| Crystal | Space group | Case | Functional | Remark | Result |
|---|---|---|---|---|---|
| MnNiP | P4/nmm | - | DFT (PBEsol) | - | S-wave velocity of the polycrystalline material 3.652 km/s; θ<sub>D</sub>^el 546.4 K |
| PdAl<sub>2</sub> | Fm-3m | substitutional Pb on the Al site, 12.5% Pb | LAK | doubtful | average DOS within approximately ±0.4 eV of the Fermi level 0.378 states/eV per atom |
| W<sub>2</sub>Ru<sub>3</sub>Ir<sub>3</sub> | Pm | neutral missing W atom (site 1 of 2), 32-atom cell, from the pure elements | DFT (r2SCAN) | - | defect formation enthalpy ΔH<sub>f</sub> 4.45 eV |
| Hf<sub>3</sub>RhPd<sub>2</sub>Al<sub>3</sub> | - | film with its surfaces parallel to the (10-10) planes, about 12 Å thick (on the ordered crystal's own axes) | HISS | - | computed bandgap energy 0.00 eV |
| wurtzite-derived ZnSiN<sub>2</sub> | - | substitutional Sb on the N site (site 2 of 2), 1 in 16 | hybrid DFT (HSE06) | - | computed largest energy gap near the Fermi level 2.652 eV; computed gap between the highest occupied and lowest unoccupied levels 2.652 eV |
| Sr<sub>5</sub>Ge<sub>2</sub>Sb | Fmmm | neutral antisite Sb on the Ge sublattice, 32-atom cell, from the pure elements | PET-OMat-S (machine-learned potential) | - | defect formation enthalpy ΔH<sub>f</sub> -0.52 eV |
| SrLaIr | P3m1 | substitutional Y on the La site, 1 in 9 | mBEEF | doubtful: it includes the strain energy of another functional's geometry | substitution energy 0.40 eV |
| GeBiSbTe4 | Cm | - | r2SCAN+rVV10 | - | CBM effective mass 0.25 m0 |
| TiNi<sub>4</sub> | I4/m | (110)-oriented surface, 11.9 Å film | HSE12s | - | average DOS within approximately ±0.2 eV of the Fermi level 0.630 states/eV per atom |
| akimotoite (MgSiO3) | R-3 | Sb substituting for Si, 1 in 8 | DFT (r2SCAN) | - | lattice parameter a 4.829 Å; c-axis length 13.59 Å; average distance from the impurity site to the 6 nearest atoms 2.074 Å; change in average atomic volume 4.402 % |
| MoRu<sub>2</sub>Si | P4/mmm | - | r2SCAN-L | doubtful: it includes the strain energy of another functional's geometry | formation energy from the elements -0.29 eV per atom |
| Mg<sub>5</sub>AuZn<sub>2</sub> | I4/mcm | substitutional Hg on the Au site, 12.5% Hg | r2SCAN+SOC | - | average DOS within approximately ±0.4 eV of the Fermi level 0.300 states/eV per atom |
| Hg<sub>2</sub>Zn<sub>3</sub>S<sub>3</sub>Te<sub>2</sub> | Cm | - | PET-OMat-S (machine-learned potential) | - | G<sub>H</sub> 20.63 GPa; aggregate Young's modulus Y (VRH) 54.22 GPa; ω<sub>max</sub>(Γ) of the simulation cell 286.4 1/cm; ν<sub>H</sub> 0.314; aggregate compressional wave velocity V<sub>P</sub> 3.559 km/s; S-wave velocity of the polycrystalline material 1.853 km/s |
| La<sub>2</sub>AgSi | P2<sub>1</sub>/m | (010)-oriented surface, 4.4 Å film | DFT (PBEsol) | - | work function φ 2.54 eV |
| Zn<sub>6</sub>SSe<sub>5</sub> | Pmm2 | substitutional In on the Zn site (site 3 of 4), 1 in 24 | DFT (r2SCAN) | - | substitution energy 1.75 eV |
| PdAg | P-6m2 | (11-20) surface, 4.2 Å film | DFT (r2SCAN) | - | average DOS within approximately ±0.2 eV of the Fermi level 0.767 states/eV per atom |